Simulation summary

OsW$_2$N [P$\bar{6}$m2] by r2SCAN -> density 18.88 g/cm³, energy above competing phases 185 meV/atom, cohesive energy 7.32 eV/atom, states at Fermi level 0.41 per eV per atom